Formula & Symmetry & Case & Theory & Remark & Result \\
\hline
atomic F adsorbed on AlN(10-10), with one F on each top Al and one H on each top N & - & surface concentration 1.08E14 cm-2 & RPBE-D3//r2SCAN+rVV10 & not checked against measurements; a bond of the surface opens & E$_{slab}$+ads − E$_{slab}$ − E$_{ads}$,free -1.52 eV; energy of adsorption from half an isolated F$_2$ molecule -0.54 eV \\
bare amorphous HfO$_2$ surface & - & reaction SiMe3(NMe2) → SiMe3* + NMe2* (SiMe3(NMe2) = (dimethylamino)trimethylsilane), 1.19 nm² surface unit cell, gas-phase pressure of 10 Pa & transition-state theory on HSE06-D3(BJ)//r2SCAN+rVV10 & r2SCAN+rVV10 missed its lab check on sticking probabilities; a lower path may exist; one patch of a glass that a learned potential made & Arrhenius activation energy E$_a$ with the adsorbed state as initial state, T = 250 °C 0.79 eV; log10 of the rate constant from the adsorbed state in s⁻¹ at 250 °C 3.6; common logarithm of the rate coefficient for the reverse process (per second) at 250 °C -6.2; log10 of the reactive sticking probability at 250 °C 0.0 \\
clean molybdenum (110) surface & - & reaction Mo(MeCp)(CO)2(NO) → O* + C8H7MoNO2* (Mo(MeCp)(CO)2(NO) = dicarbonyl(methylcyclopentadienyl)(nitrosyl)molybdenum) at a full inhibitor layer of (dimethylamino)trimethylsilane (bound by SiMe3(NMe2) → SiC5H14N* + ½ H2; 2.0 per nm²), 1.54 nm² surface unit cell, gas-phase pressure of 10 Pa & transition-state theory on optB88-vdW//r2SCAN+rVV10 & not checked against measurements; from a constrained structure, not a true saddle; the inhibitors move aside, over an unknown barrier; the rate leaves out the wait in a deeper state, so may be far too fast; the top may be a constrained point on the way into the layer; with estimated vibrations & log10 of the net rate per site in s⁻¹ at 150 °C, for this reaction in the absence of competing ones 0.1; log10 of the net rate per site in s⁻¹ at 250 °C, for this reaction in the absence of competing ones -0.3; log10 of the net rate per site in s⁻¹ at 350 °C, for this reaction in the absence of competing ones -0.5 \\
amorphous oxide with a metal composition of In:Ga:Zn = 4:1:1 & - & In atom (bonded to 6 O at 2.12 to 2.39 Å), defect-free, melt-quenched sample 4 & HSE06 on r2SCAN geometries & such values missed their lab check, which had only other elements; a learned potential made the glass & ¹¹⁵In C_Q 233 MHz \\
polar orthorhombic (Pca21) Hf0.5Zr0.5O2 with Ce on 6.25% of the cation sites & - & (111) film at 0% biaxial strain, one quasi-random Hf15Zr15Ce2O64 cell & DFT (r2SCAN) & not checked against measurements & average low-frequency dielectric constant at constant strain 24.9; out-of-plane static relative permittivity of the film, strain-clamped 25.1; tr(ε$_∞$)/3 5.01; long-axis (a) static dielectric constant, strain-clamped 21.5; low-frequency dielectric constant along [010], clamped cell 27.0; clamped static relative permittivity along the polar axis c 26.3 \\
Si & Fd-3m & inclusion of four hexagonally stacked layers on (111), both faces together & PBEsol on r2SCAN geometries & not checked against measurements & planar fault energy 84.9 mJ/m² \\
diamond (C) & - & Al$_\text{C}$ center, defect charge +1, spin moment 2 μ$_B$, concentration 1·10²⁰ cm⁻³, neglecting scattering by free electrons and holes & r2SCAN + T-matrix and Boltzmann transport & this method missed its lab check on dopants that give free carriers; leaves out scattering by the defect's spin or reorientation; rough, as its spin state depends on the k-points; sensitive to a small gap between the defect's levels & κ$_L$ (300 K, boundary MFP 20 nm) 59.9 W/(m·K); κ$_L$ (300 K, boundary MFP 100 nm) 153 W/(m·K); κ$_L$ (300 K, boundary MFP 1000 nm) 305 W/(m·K) \\
the gas-phase dissociation MoF3 → MoF2 + F & - & - & B2GP-PLYP-D3(BJ)//ωB97X-D3(BJ) & not checked against measurements & dissociation energy at 0 K 5.43 eV \\
isolated S⁰–Se⁰ atom pair & - & lowest state found, classical two-body scattering using the repulsive portion of V(R), COM collision energy & scalar-relativistic PBE0 & not checked against measurements & diffusion cross-section Q⁽¹⁾ at E = 100 eV 3.66 Å²; diffusion cross-section Q⁽¹⁾ at E = 300 eV 2.13 Å²; diffusion cross-section Q⁽¹⁾ at E = 1000 eV 1.05 Å²; diffusion cross-section Q⁽¹⁾ at E = 3000 eV 0.499 Å² \\
unsupported (001) nanosheet comprising 2 cationic layers of orthorhombic Pca21-Hf$_{0.5}$Zr$_{0.5}$O$_2$ & - & polar c axis, layer-by-layer Hf/Zr ordering, coverage of 2 H$_2$O on each face with 1 H⁺ relocated from the positive to the negative face, both per 26 Å² & r2SCAN+rVV10 & not checked against measurements & average bond length d$_{avg}$ of O coordinated to 2 metal atoms at the surface with positive polarization charge 2.01 Å; average Bader charge of O_2c on the P+ surface -1.29 e; average cation–OH bond length for 2-fold coordinated OH on the positive polar surface 2.17 Å; mean Bader charge of μ_2-OH on the face at the positive end of the polarization -0.68 e \\
Al & #225 & F trapped at a vacancy, equilibrium vacancies, 1 bar HF + 1 bar H$_2$, compound formation excluded & r2SCAN+rVV10 on rescaled r2SCAN geometries & not checked against measurements & log₁₀ c$_{eq}$ (dissolved F atoms per host atom, T = 100 °C) -7.3; log₁₀ c$_{eq}$ (dissolved F atoms per host atom, T = 400 °C) -5.6; log₁₀ c$_{eq}$ (dissolved F atoms per host atom, T = 800 °C) -4.7 \\
aqueous species C$_4$H$_7$NO$_4$ & - & singlet, protonated at amine N and carboxyl O; ligand, in any protonation state: iminodiacetate & B3LYP-D4/C-PCM with no outer waters & - & highest vibrational wavenumber in the harmonic approximation 3687 cm-1 \\